Computed values

Crystal & Symmetry & System & Method & Remark & Result & measured \\
\hline
4H-SiC & - & -1.5% (0001) biaxial strain & GW (G₀W₀@PBE) & - & calculated direct gap Eg,dir 4.230 eV & unstrained SiC (3C, F-43m): smallest direct gap = 6.0 eV (298 K) \\
TiTaRu2 & P4/mmm & - & DFT (LDA) & - & D(E) averaged from about 0.2 eV below to about 0.2 eV above EF 0.783 states/eV per atom; average vF 3.458 10⁵ m/s & - \\
SnGaMo3Zr3 & R3, no. 146 & - & SevenNet-l3i5 (machine-learned potential) & - & c44 67.41 GPa & - \\
ZnAgLa & P-6m2, no. 187 & under uniaxial strain of -1% in the [11-20] direction & RPBE & - & mean atomic volume 24.9 Å³/atom & - \\
CoNiGeS4 & Cm & on the lattice of CoNiSnS4 & DFT (PBEsol) & - & mean nearest-neighbour distance 2.233 Å; average distance from the Ge site to its 6 nearest neighbors 2.489 Å & - \\
ZrHf3O8 & P-4m2, no. 115 & - & DFT (PBE) & - & calculated Eg 4.37 eV & - \\
Zn4STe3 & Pmm2, no. 25 & - & DFT (PBEsol) & - & compression modulus 55 GPa & - \\
NiRuMo6 & Pm-3, no. 200 & - & DFT (PBEsol) & - & cell parameter a 4.888 Å; ρ 10.46 g cm⁻³; mean nearest-neighbour distance 2.512 Å; shortest bond length from Mo to its first coordination sphere 2.438 Å; maximum first-shell Mo–neighbour separation r_max 2.993 Å & - \\
Ni3PtSi4 & Pm, no. 6 & - & PET-OMat-S (machine-learned potential) & - & mean atomic volume 13.0 Å³/atom & - \\
Ni3PtCo3Mn & P-4m2, no. 115 & - & DFT (PBEsol) & - & net spin moment 1.15 μB/atom & - \\
GeSi3O8 & C2 & +1.2% biaxial strain in the (001) plane & DFT (PBEsol) & - & mean atomic volume 15.2 Å³/atom & - \\
Sr2MoCrO6 & P4/mmm & -1% biaxial strain in the (001) plane & DFT (LDA) & not the ground state; doubtful & strain-induced change in total energy 3.238 meV atom⁻¹ & - \\